formula; symmetry; system; functional; distance between the Fermi level and the nearest Weyl or Dirac point by r2SCAN [eV]; separation of the Weyl points nearest the Fermi level by r2SCAN [Å⁻¹]
MnHfSiH; P4/nmm; spins: c; r2SCAN with spin-orbit coupling; 0.56; 0.316